DFT results

r2SCAN+rVV10 run on Sr3Sb2Te2S4 [R-3m, No. 166], (0001) surface plane finished: ionisation energy = 5.51 eV
r²SCAN run on EuMnSbF [P4/nmm] finished: modulus of rigidity (G) = 30 GPa, Young's modulus = 76 GPa
r²SCAN run on LaAg2Al3 [P6/mmm, No. 191] finished: total magnetic moment per atom = 0.00 μ_B/atom
r²SCAN run on Ba2HfTiO6 [P4mm, No. 99] finished: bulk modulus = 154 GPa
r²SCAN run on Bi3SbO7 [Cmcm, No. 63] finished: formation energy from the elements = -1.38 eV per atom
first-order quasi-harmonic phonons in HSE06 (with r2SCAN's k-mesh correction) run on MgZrO3 [R-3] finished: orientationally averaged CLTE at T = 300 K calculated with HSE06 = 8.6 ×10⁻⁶ K⁻¹, mean α_L (HSE06, 300–1000 K) = 10.2 ×10⁻⁶ K⁻¹, HSE06-calculated mean Grüneisen constant at 300 K = 1.40, thermal pressure coefficient γ_V at 300 K calculated with HSE06 = 3.83 MPa/K, fraction of the positive contribution to thermal expansion canceled by modes with negative Grüneisen parameters at 300 K (HSE06) = 0.00 %, α_a(300 K) from HSE06 = 7.4 ×10⁻⁶ K⁻¹
r2SCAN with independent particles and HSE06's gap run on SrSn3O2F10 [C2/m, No. 12] finished: Abbe number (ν_d) = 63.9, difference in optical absorption threshold between polarizations = 0.54 eV, electronic contribution to the relative permittivity at the independent-particle level = 2.34, maximum theoretical power conversion efficiency (PCE) of a solar absorber layer 500 nm thick = 0.0 %, absorption coefficient at 589 nm = 0.00 per μm
r²SCAN run on YZr3N4 [R-3m, No. 166], (01-15) surface plane finished: work function = 2.37 eV
r2SCAN+rVV10 run on Sc4SbTe3 [I4/mmm, No. 139], (1 0 0) surface plane finished: surface energy per unit area = 0.61 J m⁻²
r²SCAN run on L10 FePd [P4/mmm, No. 123] finished: calculated VBM–CBM gap = 0.00 eV
HSE06 run on Ca3Ti2O7 [Cmc21] finished: highest Γ-point phonon frequency without LO–TO splitting (HSE06) = 821 1/cm, band strength A of the most intense infrared absorption with the HSE06 hybrid functional = 2823 km/mol per formula unit, ΣI_IR/V (all modes, HSE06) = 127.08 km/mol per Å³, HSE06 intensity of the strongest IR band as a share of the total IR intensity = 16 %
r2SCAN+rVV10 run on CaPt3Ge [P4mm, No. 99] finished: net transport spin polarization along the majority-spin direction = 0.00 %, root-mean-square band velocity at E_F = 7.54 10⁵ m/s, smallest unscreened plasma frequency for any polarisation direction = 4.21 eV, ρλ = 19.0 10⁻¹⁶ Ω m², resistivity times electron mean free path along the axis where the product is smallest = 14.9 10⁻¹⁶ Ω m², resistivity scaling figure of merit ρ_0 × λ (worst axis) = 21.9 10⁻¹⁶ Ω m²